First-principles data

r²SCAN gives a Zn atom (bonded to 4 O; 3.69 Å from the defect) at an O vacancy (charge +2; the missing O was bonded to 1 In, 2 Ga and 1 Zn; nearest metals Ga at 1.9 Å, Ga at 2.0 Å, Zn at 2.1 Å, In at 2.5 Å and Zn at 3.7 Å) in underdense amorphous InGaZnO4 of density 5.24 g/cm³ (remark: such values missed their lab check; a learned potential made the glass; includes a lasting rearrangement of the glass) an electric quadrupole interaction constant C_Q(⁶⁷Zn) of 27.7 MHz and an EFG asymmetry parameter η of 0.42.